Calculated properties

We ran DFT-LDA on a (0001)-oriented surface of MoRu₃ in P6₃/mmc, #194 (6.4 Å thick film) and found that its density of states within about 0.2 eV of the Fermi level is 1.155 states/eV per atom.
When Hf₂TiVO₈ in C222, #21 is calculated with PET-OMat-S (machine-learned potential) (remark: doubtful: the cell and its end members may not have kept one structure), the energy of mixing from Ti3VO8 and Hf3VO8 in the C222 structure is 9.952 meV/atom.
We ran r²SCAN on neutral interstitial Si in Pt₂GeSi in Pm, #6 (supercell size: 32 atoms) and found that its largest shift of a host atom is 1.567 Å.
When a (010)-oriented surface of In₃GaAlP₅ in Imm2, #44 (8.1 Å thick film) is calculated with GGA-PBEsol, the electron affinity is 4.17 eV.
We ran PET-OMAD-S (machine-learned potential) on Tl₂AlInSe₄ in I4̄2m, #121 and found that its volume is 26.3 Å³/atom.
We ran GGA-PBEsol on PbCdTe2 in R-3m (remark: without LO-TO splitting) and found that its highest zone-center phonon frequency is 114 cm-1.
We ran HSE on Na₂MnCl₄ in Pbam, #55 and found that its net magnetic moment is 0.71 μB/atom.
We ran WC on a (112̄0)-oriented surface of wurtzite ZnSe (4.0 Å thick film) and found that its electron affinity is 2.98 eV. Experimentally, ZnSe (F-43m) has an electron affinity of 4.09 eV (approximate value).